Calculated properties

With DFT-PBEsol, we obtain for CuBS2 (I-42d) a volume of 13.8 Å³/atom.

Calculations on CI3F (Pnma) (under 4.5 GPa) with r²SCAN+rVV10 (remark: doubtful) yield an electron effective mass of 1.19 m_e.

Calculations on Sn3SiC (Cm) with DFT-PBEsol yield a formation energy of 0.50 eV/atom.

Calculations on Mg3VAl9Si5 (P-62m) with DFT-PBE yield a volume of 17.4 Å³/atom.

Calculations on Zr3PtS6Se2 (P3m1) with rev-vdW-DF2 yield a formation energy of -1.33 eV/atom.

Calculations on HfS2Br2 (C2/m) (+4.5% (001) biaxial strain) with r²SCAN+D3(BJ) yield a mean in-plane stress, positive in tension of 3.786 GPa.

With DFT-PBEsol, we obtain for Mg2Cd3S4Se (I-4m2) a bulk modulus of 58 GPa.

Calculations on TiHf2NbO8 (Cm) (ε = +2.4% along [001], all other strain components zero) with SevenNet-l3i5 (machine-learned potential) yield an energy relative to the unstrained cell of 6.833 meV/atom and a uniaxial stress, positive in tension of 6.564 GPa.

Calculations on Rb2TiWN4 (I-4) (-1% biaxial strain in the (001) plane) with DFT-HSE06 yield an electron effective mass of 0.56 m_e.

With rev-vdW-DF2, we obtain for SnAs4Se7 (P-3m1) (+2.4% uniaxial strain parallel to [11-20]) an energy relative to the unstrained cell of 3.117 meV/atom and a uniaxial stress, positive in tension of 1.775 GPa.

With DFT-PBEsol, we obtain for Hf2TaGe6 (C222) a formation energy of -0.47 eV/atom.

With rSCAN, we obtain for Sc4In3N7 (I4/mmm) (+1% biaxial strain in the (001) plane, other dimensions held) a calculated smallest direct gap of 0.994 eV.

With OFR2, we obtain for MoCo3Si4 (R3) a density of states within about 0.2 eV of the Fermi level of 0.736 states/eV per atom.

Calculations on SnTiO3 (I4/m) with MACE-MPA-0 (machine-learned potential) yield a volume of 15.0 Å³/atom.

With DFT-PBEsol, we obtain for PbCdS2 (P3m1) (under 2 GPa) (remark: doubtful) a hole mass (harmonic mean over directions) of 0.620 m_e.

With DFT-r2SCAN, we obtain for Gd2NiZn3 (Pmm2) a magnetic moment of 2.48 μB/atom.

Calculations on SnPSe (Pnna) (-1% (001) biaxial strain) with r²SCAN+rVV10 yield a volume of 27.5 Å³/atom.

With r²SCAN+SOC, we obtain for RbKPb2P2 (P3m1) a volume of 32.2 Å³/atom.

Calculations on MgAg2GeTe4 (Fmm2) with DFT-r2SCAN yield a calculated band gap of 0.31 eV.

With v2-sregTM, we obtain for In4NAs3 (P3m1) (+3% uniaxial strain along [0001]) a density of states within about 0.2 eV of the Fermi level of 0.109 states/eV per atom.

With SevenNet-l3i5 (machine-learned potential), we obtain for SmSc2O4Cl (P4/mmm) a volume of 15.6 Å³/atom.

With SevenNet-0 (machine-learned potential), we obtain for Sr2ZrTiO6 (P21/c) a shear modulus (Hill average) of 81.87 GPa, a Young's modulus (Hill average) of 209.3 GPa, a Poisson's ratio (Hill average) of 0.279, a longitudinal speed of sound in a polycrystal of 7.215 km/s, a transverse speed of sound in a polycrystal of 3.997 km/s and an elastic Debye temperature of 559.6 K.

Calculations on In12C2P3N (P1) with DFT-HSE06 yield a volume of 20.5 Å³/atom.

Calculations on HfFeAs (P-62m) (constrained to the NbFeAs lattice) with PBEsol+DMFT yield a largest lasting moment of a d shell in the paramagnet of 0.531 μB, a largest instantaneous moment of a d shell of 1.787 μB and a mass enhancement of the quasiparticles of 1.598.

With PET-OMat-S (machine-learned potential), we obtain for Ru3Ga (Fm-3m) a formation energy of 0.14 eV/atom.

Calculations on BaMgAg2Al (I-4m2) (+1% uniaxial strain parallel to [110]) with MACE-MPA-0 (machine-learned potential) yield an energy relative to the unstrained cell of 0.224 meV/atom and a uniaxial stress, positive in tension of 0.278 GPa.

Calculations on Y5LiIn4 (P4/mmm) (at 4 GPa) with DFT-HSE06 yield a density of states within about 0.2 eV of the Fermi level of 0.368 states/eV per atom.

Calculations on HgCN2 (P21/c) with DFT (LDA) yield a hole mass (harmonic mean over directions) of 1.152 m_e.

With DFT (LDA), we obtain for RuIrO4 (Pmn21) (+2.4% (001) biaxial strain) (remark: doubtful: the average over energy may be far from the value at the Fermi level itself, and can even change the other way) a density of states within about 0.4 eV of the Fermi level of 0.537 states/eV per atom.

Calculations on CsFeF6 (R-3m) with mTASK yield a magnetic moment of 0.38 μB/atom.

With HSE06+D3, we obtain for C18H4I4N4S4 (P-1) (under 2 GPa) a lattice constant a of 6.478 Å, a lattice constant b of 7.840 Å, a lattice constant c of 10.37 Å, a density of 3.070 g/cm³, a mean distance to the nearest neighbour of 1.407 Å and a mean distance from the I site to its first shell of neighbours of 2.068 Å.

Calculations on Ti6MnCo (Cmmm) with BEEF-vdW yield a calculated band gap of 0.00 eV.